Within r2SCAN, V6CP2 (space group C2/m) is found to have a mean Bader charge on vanadium atoms of 0.84 e, a mean Bader charge on carbon atoms of -1.78 e and a mean Bader charge on phosphorus atoms of -1.64 e.
Ba2PtSbN (space group P4/mmm) was studied in r2SCAN+rVV10, where its mean Bader charge on barium atoms equals 1.33 e, its mean Bader charge on platinum atoms equals -0.09 e, its mean Bader charge on antimony atoms equals -1.38 e and its mean Bader charge on nitrogen atoms equals -1.18 e.
Sc2CeK2Se6 (space group C2/m, #12) was studied in r2SCAN+rVV10, where its mean Bader charge on potassium atoms equals 0.81 e, its mean Bader charge on cerium atoms equals 1.85 e, its mean Bader charge on scandium atoms equals 1.81 e and its mean Bader charge on selenium atoms equals -1.18 e.
Within r2SCAN+rVV10, C5H7N3S (space group P21/c) is found to have a mean Bader charge on carbon atoms of 0.62 e, a mean Bader charge on hydrogen atoms of 0.12 e, a mean Bader charge on nitrogen atoms of -1.37 e and a mean Bader charge on sulfur atoms of 0.16 e.
RhPt7Cu4 (space group P-3m1) was studied in r2SCAN, where its mean Bader charge on rhodium atoms equals 0.15 e, its mean Bader charge on platinum atoms equals -0.22 e and its mean Bader charge on copper atoms equals 0.35 e.
Sn2FeMg (space group Cmcm, #63) was studied in r2SCAN, where its mean Bader charge on magnesium atoms equals 1.53 e, its mean Bader charge on iron atoms equals -0.63 e and its mean Bader charge on tin atoms equals -0.45 e.
Zn2RuY2 (space group C2/m, #12) was studied in r2SCAN, where its mean Bader charge on yttrium atoms equals 1.54 e, its mean Bader charge on ruthenium atoms equals -1.62 e and its mean Bader charge on zinc atoms equals -0.73 e.
U2K5Cl12 (space group C2/m, #12) was studied in r2SCAN+U, where its mean Bader charge on potassium atoms equals 0.87 e, its mean Bader charge on uranium atoms equals 2.34 e and its mean Bader charge on chlorine atoms equals -0.75 e.
Within r2SCAN, VPt6Zn (space group P4/mmm) is found to have a mean Bader charge on vanadium atoms of 1.45 e, a mean Bader charge on platinum atoms of -0.37 e and a mean Bader charge on zinc atoms of 0.77 e.
Within r2SCAN, Rh4La3CaO12 (space group Pm, #6) is found to have a mean Bader charge on calcium atoms of 1.61 e, a mean Bader charge on lanthanum atoms of 2.16 e, a mean Bader charge on rhodium atoms of 1.39 e and a mean Bader charge on oxygen atoms of -1.14 e.
Within r2SCAN, TlNaK2F6 (space group Fm-3m, #225) is found to have a mean Bader charge on potassium atoms of 0.91 e, a mean Bader charge on sodium atoms of 0.90 e, a mean Bader charge on thallium atoms of 1.91 e and a mean Bader charge on fluorine atoms of -0.77 e.
PaCr2Na2S6 (space group C2/m, #12) was studied in r2SCAN, where its mean Bader charge on sodium atoms equals 0.86 e, its mean Bader charge on chromium atoms equals 1.36 e, its mean Bader charge on protactinium atoms equals 2.30 e and its mean Bader charge on sulfur atoms equals -1.12 e.
HoMg (space group Pm-3m) was studied in r2SCAN, where its mean Bader charge on holmium atoms equals 0.70 e and its mean Bader charge on magnesium atoms equals -0.70 e.
Within r2SCAN, Ir2SmSi2 (space group P4/nmm, #129) is found to have a mean Bader charge on samarium atoms of 1.68 e, a mean Bader charge on iridium atoms of -1.88 e and a mean Bader charge on silicon atoms of 1.04 e.
BaLa2MnSe5 (space group I4/mcm) was studied in r2SCAN+rVV10, where its mean Bader charge on barium atoms equals 1.51 e, its mean Bader charge on lanthanum atoms equals 1.82 e, its mean Bader charge on manganese atoms equals 1.07 e and its mean Bader charge on selenium atoms equals -1.24 e.
Ca4BiO13P3 (space group P21/m, #11) was studied in r2SCAN, where its mean Bader charge on calcium atoms equals 1.66 e, its mean Bader charge on bismuth atoms equals 2.02 e, its mean Bader charge on phosphorus atoms equals 3.86 e and its mean Bader charge on oxygen atoms equals -1.56 e.
Within r2SCAN, Ga6PdGe2 (space group P-62m, #189) is found to have a mean Bader charge on palladium atoms of -0.94 e, a mean Bader charge on gallium atoms of 0.32 e and a mean Bader charge on germanium atoms of -0.49 e.
Within r2SCAN, KFr4F5 (space group I4/m, #87) is found to have a mean Bader charge on francium atoms of 0.90 e, a mean Bader charge on potassium atoms of 0.89 e and a mean Bader charge on fluorine atoms of -0.90 e.
ZrMgAs2 (space group R-3m, #166) was studied in r2SCAN, where its mean Bader charge on magnesium atoms equals 1.67 e, its mean Bader charge on zirconium atoms equals 1.83 e and its mean Bader charge on arsenic atoms equals -1.75 e.
Within r2SCAN, Zn23Y6P (space group Fm-3m, #225) is found to have a mean Bader charge on yttrium atoms of 1.62 e, a mean Bader charge on zinc atoms of -0.34 e and a mean Bader charge on phosphorus atoms of -1.97 e.
AlTaRh2 (space group I4/mmm, #139) was studied in r2SCAN, where its mean Bader charge on rhodium atoms equals -1.50 e, its mean Bader charge on tantalum atoms equals 1.37 e and its mean Bader charge on aluminum atoms equals 1.63 e.
RuMg6O8 (space group Fm-3m, #225) was studied in r2SCAN, where its mean Bader charge on magnesium atoms equals 1.75 e, its mean Bader charge on ruthenium atoms equals 1.72 e and its mean Bader charge on oxygen atoms equals -1.53 e.
Within r2SCAN+rVV10, RaClF (space group P4/nmm) is found to have a mean Bader charge on radium atoms of 1.70 e, a mean Bader charge on chlorine atoms of -0.83 e and a mean Bader charge on fluorine atoms of -0.87 e.
Within r2SCAN, U2N2Se (space group P-3m1, #164) is found to have a mean Bader charge on uranium atoms of 2.16 e, a mean Bader charge on nitrogen atoms of -1.58 e and a mean Bader charge on selenium atoms of -1.16 e.
Be2Cs2O3 (space group P21/c, #14) was studied in r2SCAN, where its mean Bader charge on cesium atoms equals 0.84 e, its mean Bader charge on beryllium atoms equals 1.73 e and its mean Bader charge on oxygen atoms equals -1.72 e.
WLa2Te6O18 (space group P3c1, #158) was studied in r2SCAN+rVV10, where its mean Bader charge on lanthanum atoms equals 2.30 e, its mean Bader charge on tungsten atoms equals 2.97 e, its mean Bader charge on tellurium atoms equals 2.43 e and its mean Bader charge on oxygen atoms equals -1.23 e.
Within r2SCAN, Nb3Gd2Ge4 (space group Pnma, #62) is found to have a mean Bader charge on gadolinium atoms of 1.41 e, a mean Bader charge on niobium atoms of 0.78 e and a mean Bader charge on germanium atoms of -1.29 e.
Au3Nb2Zr4C3 (space group C2/c, #15) was studied in r2SCAN, where its mean Bader charge on zirconium atoms equals 1.77 e, its mean Bader charge on niobium atoms equals 1.42 e, its mean Bader charge on gold atoms equals -1.25 e and its mean Bader charge on carbon atoms equals -2.05 e.
Within r2SCAN+U, Na4NiRhO6 (space group C2) is found to have a mean Bader charge on sodium atoms of 0.86 e, a mean Bader charge on nickel atoms of 1.39 e, a mean Bader charge on rhodium atoms of 1.79 e and a mean Bader charge on oxygen atoms of -1.10 e.
Within r2SCAN, BaSrZr2O6 (space group Cmmm) is found to have a mean Bader charge on barium atoms of 1.57 e, a mean Bader charge on strontium atoms of 1.65 e, a mean Bader charge on zirconium atoms of 2.65 e and a mean Bader charge on oxygen atoms of -1.42 e.
ZnYFrSe3 (space group Cmcm, #63) was studied in r2SCAN+rVV10, where its mean Bader charge on francium atoms equals 0.82 e, its mean Bader charge on yttrium atoms equals 1.97 e, its mean Bader charge on zinc atoms equals 0.73 e and its mean Bader charge on selenium atoms equals -1.17 e.
C20H32O6 (space group C2, #5) was studied in r2SCAN+rVV10, where its mean Bader charge on carbon atoms equals 0.30 e, its mean Bader charge on hydrogen atoms equals 0.03 e and its mean Bader charge on oxygen atoms equals -1.17 e.